## CH3/Ru(0001) with 1.3 preadsorbed C6H5C2H5 per nm², 1.59 nm² cell, PhEt: ethylbenzene
optB88-vdW//rev-vdW-DF2 results
remark: the same calculation in rev-vdW-DF2 missed its lab check on clean surfaces; the clean surface's cell may differ in width
change in adsorption energy relative to the clean surface (positive = weaker binding): 0.16 eV

## NH2NH/Mo(110) with 1.7 preadsorbed C6H5C2H5 per nm², 1.75 nm² cell, PhEt: ethylbenzene
rev-vdW-DF2 results
remark: this method missed its lab check on clean surfaces; the search may have missed a lower arrangement of the layer; the clean surface's cell may differ in width
change in adsorption energy relative to the clean surface (positive = weaker binding): 0.24 eV

## N2 adsorbed on Rh(111) precovered with 9.9 O per nm², 1.01 nm² cell
rev-vdW-DF2 results
remark: this method missed its lab check on clean surfaces; the search may have missed a lower arrangement of the layer; it binds differently on the clean surface
change in adsorption energy relative to the clean surface (positive = weaker binding): 0.50 eV